Mg-doped rock-salt BaO (2 Mg replacing Ba in 16 formula units), disorder modeled by one quasirandom supercell at zero stress by HSE06 on r2SCAN+rVV10 geometries (remark: not checked against measurements) -> energy referenced to 0.875 BaO and 0.125 MgO in the rock-salt structure 183.7 meV per formula unit